First-principles data

RuNi2Cu2 [R-3m], (11-20) surface, 6.4 Å film | DFT-HSE06 | magnetic moment: 0.62 μB per atom